Within PBEsol on HSE06 geometries, a vacancy on the Ge sublattice (VGe) in quartz-type germanium(IV) oxide (charge -3, spin 1/2, about C1 symmetry, nucleus: Ge with 4 O at 1.73 to 1.77 Å, 1.77 Å from the atom with the most spin) (remark: this charge is never the stable one; another electronic state than HSE06's; the isotropic part lacks core polarization) is found to have an a_iso(⁷³Ge) of 26.6 MHz and an anisotropic ⁷³Ge hyperfine coupling constant b (A∥ = a + 2b) of 0.39 MHz. A Zn atom (with a share of the trapped electrons; neighbours O at 1.98, 2.04 and 2.19 Å; nearest metal Ga at 2.37 Å; 2.45 Å from the defect) at interstitial H (charge -1; as a hydroxyl; nearest metals Ga at 2.3 Å, Zn at 2.5 Å, Ga at 2.8 Å, Zn at 2.8 Å and Ga at 2.9 Å) in In-Ga-Zn oxide (amorphous, 1:3:2 metal atomic ratio) was studied in LAK ΔSCF on r²SCAN geometries (remark: not checked against measurements; a learned potential made the glass; metals trap two of the electrons, and in HSE06 such forms are almost never as stable as charge +1; without the cell's charged background, about 0.2 eV higher per unit of positive charge), where its Zn 2p core-level binding energy shift relative to the Zn average in the defect-free film equals 0.04 eV. the aqueous cleavage of the Hf-O bond of Hf(OH)3-OTi(OH)3 (a cluster model of doped or mixed HfO2) by water (3 further explicit waters, in pure water, hydrolysis) was studied in LC-ωPBE-D3(BJ)/SMD//B3LYP-D4 (remark: this method missed its lab check; the change with temperature is unreliable; the metal has fewer neighbors than in many solids, so may react far more easily than its film; the metal may hold too few waters; ωB97M-V's barriers on metals are below measured ones; forms with a further bridge, which can be much lower, were left out), where its log10 of the Eyring rate constant per bond (s⁻¹) in pure water at 80 °C equals 1.6 and its log10 of the Eyring rate constant per bond (s⁻¹) in pure water at 160 °C equals 3.4. NH₂ on alpha-cristobalite SiO₂(101) bearing 4.9 surface F per nm² (non-dissociative adsorption, θ = 0.61 nm⁻²) was studied in r²SCAN+rVV10, where its shortest non-bonded adsorbate N to surface Si distance equals 3.38 Å and its largest-magnitude change in N-H bond length on adsorption (signed) equals 0.001 Å.